DFT results

| compound | symmetry | system | method | remark | result |
|---|---|---|---|---|---|
| silyl-transfer reaction Ni(CH2CHCH2)2 + Si2H6 → Ni(CH2CHCH2)(SiH3) + SiH3CH2CHCH2 in the gas phase | - | - | ωB97X-D3(BJ) | - | activation entropy ΔS‡ at 298 K and 1 bar for the singlet pathway from isolated reactants -176.3 J/(mol K); ZPE contribution to ΔH‡ relative to the separated reactants on the singlet surface 12.8 kJ/mol |
| beta-MoSi2 | P6222 | interstitial Co | HSE06 + a hydrogenic model with r²SCAN's band mass | an unsure finite-size correction; a lower state may be missing; less sure for a partly filled d or f shell; this method missed its lab check | (0/1−) acceptor level above the valence band 0.00 eV; (0/1−) acceptor level below the conduction band 0.54 eV |
| clean (100)-oriented TiN surface | - | surface Ti atom (bonded to 5 N, and to Cl of the adsorbate; level with the adsorbate-free surface's top heavy atom; one of 2 alike) beside the adsorbed product of the step MoO2Cl2 → MoO2Cl* + Cl*, surface coverage 0.86 nm⁻² | r²SCAN ΔSCF on r²SCAN+rVV10 geometries | its lab check passed, but had no case like this; its calibration, in a metal, may not carry over; the product may have lower forms | Ti 2p3/2 binding energy (referenced to the Fermi level, calibrated to one measured line) 455.01 eV |
| rutile cell of 16 TiO2 formula units with 2 Ti replaced with Al and 1 O atom removed | - | most stable candidate in the search, (101) layer of P1 symmetry locked in plane to the SnO2 lattice, rutile prototype axes | PBEsol on r²SCAN+rVV10 geometries | not checked against measurements; the rutile cell can't hold a distortion that may lower it; for one orientation of the dopants | a-axis Born effective charge averaged over the O atoms -2.47 e; average O Born charge Z* parallel to b -2.48 e; mean O Born charge Z* parallel to the c axis -3.26 e |
| gas-phase dissociation SiH3(NHtBu) → SiH3 + NHtBu | - | - | CCSD(T)//ωB97X-D3(BJ) | not checked against measurements | BDE at 0 K 4.11 eV |
| t-phase HfO2 (P42/nmc) with 3.12% Sr (cation-site basis) and 1.56% compensating O vacancies (O-site basis) | - | lattice-matched to the polar phase's (111) plane under +2% biaxial strain, own minimum-energy orientation, cation disorder from a single Hf31SrO63 SQS | r²SCAN+rVV10 | the tetragonal cell is distorted, and is tetragonal only on average | effective coordination number of Sr 7.2; average bond distance of Sr to its bonded neighbors 2.501 Å; effective coordination number of Hf 6.6; average bond distance of Hf to its bonded neighbors 2.133 Å; effective coordination number of O 3.3; average bond distance of O to its bonded neighbors 2.137 Å |
| gaseous NiCl2(thf) | - | name: dichloro(tetrahydrofuran)nickel | B2GP-PLYP-D3(BJ)//ωB97X-D3(BJ) | not checked against measurements; an electronic state is unsure | vertical IP 10.27 eV |
| model native oxide of Cu: Cu2O(100), bridging OH coverage 5.6 per nm² | - | reaction O-H* + Hf(MeCp)2Me(OMe) → O-Hf(MeCp)2Me* + MeOH (Hf(MeCp)2Me(OMe) = methoxo(methyl)bis(methylcyclopentadienyl)hafnium), supercell area of 1.43 nm² | r²SCAN+rVV10 | not checked against measurements | ΔE_r for forming the adsorbed products from the non-interacting reactants -0.99 eV; overall reaction energy, separated reactants to separated products -0.63 eV; energy cost of desorbing the volatile by-product 0.36 eV |
| unsupported (111) nanosheet comprising 4 cationic layers of orthorhombic Pca21-HfO2 | - | polar axis [001], no adsorbates | r²SCAN+rVV10 | not checked against measurements | effective coordination number (ECN) in cation layer 1, counting from the positively polarised face 5.6; effective coordination number (ECN) in cation layer 2, counting from the positively polarised face 6.7; effective coordination number (ECN) in cation layer 3, counting from the positively polarised face 6.7; effective coordination number (ECN) in cation layer 4, counting from the positively polarised face 5.7 |
| fluorinated monoclinic ZrO2(-111), with 18.0 F per nm² | - | etch step *ZrF5 + *O + HF(g) + HF(g) → *ZrF5-F + *O-H + HF(g) (HF splitting its H-F bond over ZrF5 and O, with a second HF as the proton's relay), in-plane cell area of 1.33 nm² | r²SCAN+rVV10 | the surface is metastable, as it has a lower form | slab HOMO energy vs. vacuum before the reaction step -9.62 eV; vacuum-aligned LUMO level of the starting slab -4.91 eV |
| amorphous SiO2 bearing 4.1 OH groups per square nanometer | - | F atom (bonded to Si of the surface) of reacted F2 (split into F (on Si) and FHO (with OH from the slab, with no bond to the surface)), surface coverage 0.69 nm⁻² | r²SCAN on r²SCAN+rVV10 geometries | one small patch, and a learned potential made the glass; the surface is metastable, as it has a lower form; other products may be lower | ground-state partial charge on F from Bader analysis -0.83 e; Bader charge of F with the core hole (hole charge included) 0.01 e; number of electrons gained by the adsorbate on core-hole formation from Bader analysis, which overestimates the charge transfer 0.21 |
| amorphous InGaZnO4 (cooled at 3 K/ps) | - | O atom (bonded to 1 In and 4 Zn at 1.96 to 2.40 Å), defect-free, quenched sample 5 | r²SCAN with semicore states | such values missed their lab check; a learned potential made the glass | ¹⁷O quadrupolar coupling constant C_Q -2.09 MHz |